{"formula": "In on Si's site near the interface of HfO2/SiO2 on Si0.75Ge0.25(001) strained to Si", "case": "3.0 Å into the Si0.75Ge0.25 from interface 1, the upper (001) face of Si0.75Ge0.25 against SiO2", "xc": "TASK", "remark": "one site in one model; shallow levels aren't counted", "equilibrium trap charge state with the Fermi level at E_v of Si0.75Ge0.25 [e]": 0.00, "stable charge state for the Fermi level at the Si0.75Ge0.25 conduction band minimum [e]": -1}